* HfZrO4 in P21, Li on Zr's site, an ordered alloy: r²SCAN distance from the Li atom to its nearest neighbour, O (charge +2) 1.92 Å, displacement of the Li atom from the lattice site (charge +2) 0.59 Å, distance from the Li atom to its nearest neighbour, O (charge +1) 1.95 Å, displacement of the Li atom from the lattice site (charge +1) 0.47 Å, distance from the Li atom to its nearest neighbour, O (charge -1) 1.94 Å, displacement of the Li atom from the lattice site (charge -1) 0.33 Å
* alpha-niobium(IV) oxide in I4_1/a, Li in an interstitial position: r²SCAN distance from the Li atom to its nearest neighbour, O (charge +1) 1.85 Å
* MgZnO2 in Pmc21, Li on Mg's site, an ordered alloy: DD-RSH-CAM distance from the Li atom to its nearest neighbour, O (charge +1) 1.87 Å, displacement of the Li atom from the lattice site (charge +1) 0.30 Å, distance from the Li atom to its nearest neighbour, O (charge 0) 1.90 Å, displacement of the Li atom from the lattice site (charge 0) 0.38 Å, distance from the Li atom to its nearest neighbour, O (charge -1) 1.99 Å, displacement of the Li atom from the lattice site (charge -1) 0.02 Å
* ZrO2 in Pca21, Li on Zr's site: DD-RSH-CAM distance from the Li atom to its nearest neighbour, O (charge +2) 1.93 Å, displacement of the Li atom from the lattice site (charge +2) 0.63 Å, displacement of the Li atom from the lattice site (charge +1) 0.38 Å